First-principles data

According to r2SCAN on HSE06 geometries, the Cu–Zr complex (Cu<sub>i</sub>–Zr<sub>Si</sub>) in quartz (SiO<sub>2</sub>) (P3<sub>2</sub>21) (charge +2, spin 1/2, about C1 symmetry, nucleus: Zr with 4 O at 1.88 to 2.06 Å, part of the defect, 3.0 Å from the atom with the most spin) (remark: hardly checked against measurements for such a metal; the isotropic part is numerically unsure by about 3 MHz; the isotropic part lacks core polarization; in a test radical the isotropic part was over 25% off the all-electron value) has an isotropic hyperfine parameter a for zirconium-91 of 5.03 MHz. At the LAK on r2SCAN geometries level, an O atom (bonded to 1 In, 1 Ga and 1 Zn; 2.95 Å from the defect) at an O vacancy (charge 0; the missing O was bonded to 2 In and 2 Zn; nearest metals In at 1.8 Å, In at 1.9 Å, Zn at 2.0 Å, Zn at 2.6 Å and Ga at 3.7 Å) in amorphous In-Ga-Zn-O (In:Ga:Zn = 5:1:6) (remark: such values missed their lab check; a learned potential made the glass) shows a ¹⁷O QCC (C_Q) of 4.35 MHz. At the r2SCAN ΔSCF on r2SCAN+rVV10 geometries level, a C atom (bonded to H and 2 C) of intact adsorbed CpH on clean NiSi(010) slab (Miller indices referred to the Pnma cell with b shortest) (surface concentration Γ = 0.89 nm⁻²) (remark: not checked against measurements; the thin slab distorts; the surface is metastable, as it has a lower form) shows a core-level C 1s binding-energy shift (relative to C bonded to H and 2 C in gaseous CpH, 1.35 and 1.46 Å from its heavy neighbours, after adding the adsorbate-free surface's work function) of -1.59 eV, an initial-state part of the C 1s shift (relative to C bonded to H and 2 C in gaseous CpH, 1.35 and 1.46 Å from its heavy neighbours, after adding the adsorbate-free surface's work function) of 1.58 eV and a final-state (screening) part of the C 1s shift (relative to C bonded to H and 2 C in gaseous CpH, 1.35 and 1.46 Å from its heavy neighbours, after adding the adsorbate-free surface's work function) of -3.17 eV. According to LDA, Gd-doped polar orthorhombic HfO<sub>2</sub> (Pca2₁) with Gd on 6.25% of cation sites and charge-compensating vacancies on 1.56% of O sites ((001) film with ε<sub>xx</sub> = ε<sub>yy</sub> = -2% in the film plane, one Hf<sub>30</sub>Gd<sub>2</sub>O<sub>63</sub> SQS supercell, homogeneous reversal via space group Pbcm, O atoms traversing the cation planes) (remark: not checked against measurements) has a polarization switching barrier of 136.7 meV per formula unit, an end-point energy difference of the switching path (final minus initial) at fixed dopant arrangement of 2.7 meV per formula unit and a P<sub>s</sub> along c (ΔP/2) of 67.0 μC/cm2. According to PBEsol on HSE06 geometries, vanadium at the Ga position in zinc-blende GaAs (F-43m) (charge -1, spin 3/2, about C3v symmetry, nucleus: As with 4 Ga at 2.44 to 2.45 Å, 6.08 Å from the atom with the most spin, mean of 3 alike) has a ⁷⁵As nuclear quadrupole coupling constant of -6.49 MHz and a ∫(ρ↑ − ρ↓) dV over the atom's Voronoi cell of 0.002 electrons. At the harmonic transition-state theory on rev-vdW-DF2 level, the dissociation of adsorbed (CH3)2NNH2 into adsorbed CH3N(CH3)NH and H on Pt(111) (remark: this method missed its lab check on barriers) shows a log10 of the forward rate constant in s⁻¹ at 200 °C of 4.0, a log10 of the forward rate constant in s⁻¹ at 300 °C of 5.4, a log10 of the forward rate constant in s⁻¹ at 400 °C of 6.4, a log10(k<sub>rev</sub>/s⁻¹) at 300 °C, per site at unit coverages of 5.2 and a log10 of the probability of reaction per surface impingement from the gas at 300 °C of 0.0. According to LAK on r2SCAN geometries, a Ga atom (bonded to 4 O; 3.61 Å from the defect) at interstitial H (charge -1; as H on metal; nearest metals Zn at 1.7 Å, Zn at 1.8 Å, Zn at 1.9 Å, Zn at 2.6 Å and Zn at 3.3 Å) in amorphous gallium-zinc oxide (1:2 Ga:Zn) (remark: such values missed their lab check; a learned potential made the glass; usually not the lowest form at this charge) has a ⁷¹Ga quadrupole coupling constant (C_Q) of -3.9 MHz. According to r2SCAN, a Zn atom (bonded to 4 O; 3.08 Å from the defect) at interstitial H (charge -1; as H on metal; nearest metals Zn at 1.7 Å, Ga at 1.7 Å, Zn at 2.5 Å, Zn at 2.9 Å and Zn at 3.1 Å) in amorphous In-Ga-Zn-O (In:Ga:Zn = 1:3:6) (remark: such values missed their lab check; a learned potential made the glass; usually not the lowest form at this charge) has a ⁶⁷Zn quadrupole coupling constant (C_Q) of -7.2 MHz and a η (EFG) of 0.72. According to HSE06 ΔSCF on r2SCAN+rVV10 geometries, a Cl atom (bonded to Ta, and to Hf of the surface; Cl-Ta 2.53 Å, Cl-surface Hf 2.89 Å) of intact adsorbed TaCl5 on hydroxylated m-HfO<sub>2</sub>(-111) with terminal and bridging OH coverages of 2.3 and 2.3 nm⁻² (surface concentration Γ = 0.76 nm⁻²) (remark: not checked against measurements; a bond of the surface opens) has an E<sub>B</sub>(Cl 2p3/2) minus mean E<sub>B</sub> of the 5 Cl bonded to Ta in gaseous TaCl<sub>5</sub> of -2.18 eV. According to HSE06, an O vacancy near the interface of Hf<sub>0.5</sub>Zr<sub>0.5</sub>O<sub>2</sub>/SiO<sub>2</sub> on the Si(001) substrate (0.2 Å into the Si from interface 4, the lower (001) face of Si against SiO2, at a site bonded to 2 Si) (remark: one site in one model) has a net spin polarization N↑ − N↓ in charge state 0 of 0.00 Bohr magnetons and a nearest Si–Si spacing across the vacancy for q = 0 of 2.54 Å. At the ωB97M-V/C-PCM//B3LYP-D4 level, the aqueous-phase hydrolysis of the Si-Ge linkage by water in the SiF<sub>3</sub>-Ge(GeH<sub>3</sub>)<sub>3</sub> cluster representing SiGe (in neat water with 3 additional explicit waters, associative route) (remark: this method missed its lab check; in ωB97M-V/SMD it lies below a neighboring minimum, so is no barrier from that side) shows a free energy of the third activated complex (H transfer) relative to the sum of the individual reactant free energies at 25 °C of 50.6 kJ/mol. At the DD-r2SCAN level, the Zn–Mn complex (Zn<sub>Ga</sub>–Mn<sub>Ga</sub>) in hexagonal GaN (energetically preferred configuration in each charge state) (remark: not checked against measurements) shows a relaxation volume ΔV<sub>rel</sub> of the -1 charge state, Fermi energy at the valence band edge of 3.5 Å³, a trace of the relaxation volume tensor for q = -1, E<sub>F</sub> at the CBM of -2.5 Å³, a formation energy shift per percent of tensile biaxial (001) strain, q = -1, at E<sub>F</sub> = E<sub>V</sub> of -81 meV/%, a dE_f/dε for uniaxial stress ∥ [100] (ε > 0 in tension, q = -1, E<sub>F</sub> = E<sub>VBM</sub>, min. over orientations) of -42 meV/% and a maximum strain derivative of the defect formation energy over orientations, uniaxial tension along [100], charge state -1, Fermi level at the VBM of -20 meV/%. According to transition-state theory on RPBE with r2SCAN+rVV10's prefactor, Ti/Ag(111) (single adatom, B step, triangular microfacet) (remark: the same calculation in r2SCAN+rVV10 missed its lab check on barriers; the adatom is metastable, as it's lower once it enters or rearranges the surface; the prefactor is assumed, and may be tenfold off; only a scale, as the barrier is under 3 kT) has a rate constant k(25 °C) per path for descent of the step by the exchange mechanism of 1.4e+12 s⁻¹, a rate constant k(100 °C) per path for descent of the step by the exchange mechanism of 1.5e+12 s⁻¹, a rate constant k(250 °C) per path for descent of the step by the exchange mechanism of 1.5e+12 s⁻¹ and a rate constant k(400 °C) per path for descent of the step by the exchange mechanism of 1.5e+12 s⁻¹. According to LAK on r2SCAN geometries, AlAs:Ge (F-43m, N_Ge = 6.8×10²⁰ cm⁻³, 3.12% of As sites) (periodic charge-neutral doping, pristine r2SCAN lattice constants, SOC not included) (remark: not checked against measurements) has a number of free holes contributed by each dopant atom of 1. According to r2SCAN ΔSCF on r2SCAN+rVV10 geometries, a C atom (in C5H12CuNO; bonded to 3 H and N; one of 2 alike) of the adsorbed product of the step Si-H* + Cu(dmap)2 → Si-Cu(dmap)* + Hdmap (dmap = 1-dimethylamino-2-propoxo) on (2×1)-reconstructed Si(100) surface with each dimer atom capped by one H (surface concentration Γ = 0.85 nm⁻²) (remark: not checked against measurements; the product may have lower forms) has a XPS chemical shift of C 1s vs. C bonded to 4 H in CH<sub>4</sub>(g) of -0.20 eV, an initial-state term of ΔE<sub>B</sub>(C 1s) relative to C attached to 4 H in CH<sub>4</sub> gas of 2.01 eV and a final-state relaxation contribution to the C 1s chemical shift from carbon bonded to 4 hydrogen atoms in the free CH<sub>4</sub> molecule of -2.21 eV. According to PBEsol, the vacancy–N complex (V<sub>Ni</sub>–N<sub>i</sub>) in Ni<sub>5</sub>Al<sub>3</sub> (Cmmm) (empty 2a Ni site, cell setting where a < b) (remark: not checked against measurements) has an E<sub>f</sub> − E<sub>f</sub>,min for N sites, Ni-rich limit bounded by zero native defect formation energy of 1.12 eV, an E<sub>f</sub> − E<sub>f</sub>,min for N sites, Al-rich limit bounded by zero native defect formation energy of 0.77 eV and a relative formation energy of N (most stable site = 0) at chemical potentials midway between the two limits of 0.95 eV. According to PBE0-D3(BJ)//ωB97X-D3(BJ), the gas-phase reaction HfCp2Cl2 + cyclo[CH2SiH2CH2SiH2] → Hf(CH2SiH2CH2SiH2(cyclo[CHCHCHCHCH]))CpCl2 (second reactant: a molecular model of a carbosilane ring of two Si; surface modeled: a low-k organosilicate) (remark: not checked against measurements; another of the model's groups binds in the highest saddle, which may lie too low) has an activation enthalpy at 298 K relative to the separated reactants on the singlet surface of 189.0 kJ/mol. At the harmonic transition-state theory on rev-vdW-DF2 level, the bond-breaking step that turns adsorbed HfH(NH<sub>2</sub>)F into adsorbed HfH(NH<sub>2</sub>) plus fluorine adatom on Hf/N-terminated HfN(100) (remark: this method missed its lab check on barriers) shows a log10 of the forward rate constant in s⁻¹ at 200 °C of 1.5, a log10 of the forward rate constant in s⁻¹ at 300 °C of 3.5, a log10 of the forward rate constant in s⁻¹ at 400 °C of 4.9 and a log10(k<sub>rev</sub>/s⁻¹) at 300 °C, per site at unit coverages of 5.9. According to r2SCAN+rVV10, Gd-doped polar orthorhombic Hf<sub>0.5</sub>Zr<sub>0.5</sub>O<sub>2</sub> (Pca2₁) with Gd on 12.5% of cation sites and charge-compensating vacancies on 3.12% of O sites (Hf<sub>14</sub>Zr<sub>14</sub>Gd<sub>4</sub>O<sub>62</sub> SQS supercell, one configuration, matched to the polar phase's (111) plane at 0% biaxial strain, own lowest-energy orientation) has an ECN(O) of 3.3 and an average bond distance of O to its bonded neighbors of 2.147 Å. At the harmonic transition-state theory on rev-vdW-DF2 level, the reaction HCl* → Cl* + H* on Si-terminated Mo3Si(110) precovered with 11.8 N per nm² (1.35 nm² cell) (remark: this method missed its lab check on clean surfaces' barriers; the surface itself rearranges; the layer rearranges into a lower form than its reference; an adsorbed state may be short-lived; the layer has a lower arrangement that the search missed; counts from the reactant's rearranged layer; the top may be too high, as its layer is in a higher form than the reactant's; may include a further rebuilding of the surface; the barrier may be far too high, as the top wasn't joined to the reactant; no saddle, as the path falls straight to the products) shows a log10 of the forward rate constant in s⁻¹ at 200 °C of 7.7, a log10 of the forward rate constant in s⁻¹ at 300 °C of 8.5 and a log10 of the forward rate constant in s⁻¹ at 400 °C of 9.1. At the r2SCAN level, an excess chlorine atom in a-Ta<sub>4</sub>N (in one cell, at the highest saddle of the easiest endless path, with nearby atoms Ta 2.26, Ta 2.26, Ta 2.40, Ta 2.44 Å away) (remark: a learned potential made the glass) shows an imaginary local-mode frequency of Cl with the host fixed, lowest of three of 163 cm^-1, an intermediate of the three vibrational eigenfrequencies of the Cl atom in a static host of 309 cm^-1 and a ν<sub>max</sub> of the three Cl modes (host fixed) of 523 cm^-1. At the rev-vdW-DF2 level, Zr(cyclo[C(CH2)CHCHCHCH])(CH3O)(MeCp)(CH3) adsorbed on Si-terminated ZrSi2(021) (axes c < a < b) (remark: this method missed its lab check) shows an E<sub>f</sub> (vs. Zr(s), CH<sub>4</sub>(g), H<sub>2</sub>O(g), H<sub>2</sub>(g)) of 10.25 eV. At the PBEsol on HSE06 geometries level, a vanadium interstitial in zinc-blende SiGe (F-43m) (an ordered alloy, charge +1, spin 2, about Td symmetry, nucleus: Si with 4 Ge at 2.40 Å, 4.62 Å from the atom with the most spin, mean of 12 alike) (remark: the ground state is unsure; not a gapped ground state in this method; the isotropic part lacks core polarization) shows a ²⁹Si Fermi contact term of -3.19 MHz and an A<sub>dip</sub>(²⁹Si) (A∥ = A<sub>iso</sub> + 2A_dip) of -0.07 MHz. According to rev-vdW-DF2//r2SCAN+rVV10, acetylacetone (enol) adsorbed on Ge(111), with one H on each top Ge atom (non-dissociative adsorption, θ = 0.80 nm⁻²) (remark: not checked against measurements) has an electronic adsorption energy ΔE<sub>ads</sub>, exothermic negative of -0.34 eV. At the r2SCAN+rVV10 with HSE06 band edges + a polaron self-interaction correction level, As at the Te position (As<sub>Te</sub>) in Mg<sub>3</sub>CdTe<sub>4</sub> (P-43m) (ordered phase of the alloy, optimal growth conditions for incorporation, chemical potentials of -0.09 eV (As) and -0.81 eV (Te) relative to their elemental references) (remark: not checked against measurements) shows an E<sub>f</sub>(q = 0, E<sub>F</sub> = E<sub>VBM</sub>) of 1.22 eV. At the ωB97M-V/SMD//B3LYP-D4 level, aqueous Si–N cleavage of the Si(NH<sub>2</sub>)(OH)<sub>2</sub>-NHSiH<sub>3</sub> cluster model of SiN_x with water as the reactant and H<sub>3</sub>PO<sub>4</sub> as the promoter (3 additional explicit H₂O, etchant at 1 mol L⁻¹, associative reaction path) (remark: this method missed its lab check; the change with temperature is unreliable; another of the molecules may react from a side branch more easily; ωB97M-V's Si-N barriers are far below those from measured etch rates) shows a free energy of activation ΔG<sub>act</sub> (80 °C, max. rise from reactants or any prior minimum) of 29.9 kJ/mol, a log10 of the reaction rate per bond in 1/s from the Eyring equation at 80 °C with 1 M etchant of 8.4 and a free energy of activation ΔG<sub>act</sub> (160 °C, max. rise from reactants or any prior minimum) of 43.5 kJ/mol. At the PBEsol level, wurtzite AlN with Y on 8.33% of the cation sites ((0001) film at +2% biaxial strain, one quasi-random Al44Y4N48 cell, lowest unconstrained path found for polarization reversal in 48 formula units) (remark: not checked against measurements) shows a polarization switching barrier of 63.2 meV per formula unit. According to HSE06, the H–Li complex (H<sub>i</sub>–Li<sub>Ga</sub>) in beta-Ga<sub>2</sub>O<sub>3</sub> (charge +1, spin 1, on the Ga site with 4 O at a mean 1.84 Å, about Cs symmetry, nucleus: O with 1 Li at 1.88 Å and 2 Ga at 1.89 to 2.00 Å, with the most spin, mean of 2 alike) has a principal component of A(¹⁷O) with the smallest absolute value of 29.6 MHz, a ¹⁷O HFC principal value A<sub>ii</sub> (second largest in magnitude) of 30.8 MHz, a ¹⁷O principal hyperfine coupling constant (largest in magnitude) of -154 MHz and a core correction A<sub>1c</sub> to the ¹⁷O Fermi-contact hyperfine coupling of 52.4 MHz. At the r2SCAN level, Sn substitution for W at the (112)[1-10] symmetric tilt GB in C11b-type WSi<sub>2</sub> (most energetically favourable site, 1 impurity atom per 0.82 nm²) shows a nearest Si neighbour distance from the Sn solute of 2.67 Å, a nearest W neighbour distance from the Sn solute of 3.39 Å and a Voronoi polyhedral volume of the Sn solute atom of 17.9 Å³. At the rev-vdW-DF2//r2SCAN+rVV10 level, the etch reaction GaF3(s) + 2 NH3(g) → GaF(NH2)2(g) + 2 HF(g) of periodic bulk crystal of GaF<sub>3</sub> (R-3c) (remark: only r2SCAN+rVV10 has a lab check's verdict) shows a ΔE<sub>rxn</sub> per atom removed (overall reaction) of 2.90 eV. At the rev-vdW-DF2 on r2SCAN+rVV10 geometries level, the reaction Si-N + HBr → Si-Br + H-N of one molecule with one Si-N bond in amorphous Si<sub>28</sub>B<sub>24</sub>N<sub>54</sub>C<sub>8</sub>H<sub>10</sub> cell representing SiBCN with 8 at.% H (one typical 1.67 Å Si–N bond, bonded neighbours: 3 N and 1 C for the target Si, 3 Si for the outgoing N, whose back-bonds lie at 124° and 140° to the bond) (remark: not checked against measurements; the glass is a bond-switching model; other bonds change too; this glass's gap and easiest reactions may be those of defects) shows an energy of the molecular precursor state relative to the gas-phase molecule plus the empty glass of 6.18 eV. At the DD-r2SCAN level, a H interstitial (H<sub>i</sub>) in cubic Sc<sub>2</sub>O<sub>3</sub> (overall spin moment 1 μB when the defect charge is 0, 0 μB when it is -1) (remark: one charge is never the lowest (negative U); such values missed their lab check) shows a reorganisation energy λ for q = 0, starting at the q = -1 equilibrium geometry of 1.57 eV, a Huang–Rhys factor on the q = 0 potential energy surface, starting from the q = -1 structure of 33, an effective phonon energy at charge 0, 0/-1 configuration coordinate of 43 meV, a reorganisation energy λ for q = -1, starting at the q = 0 equilibrium geometry of 1.72 eV, a Huang–Rhys factor on the q = -1 potential energy surface, starting from the q = 0 structure of 34 and an effective phonon energy at charge -1, 0/-1 configuration coordinate of 46 meV.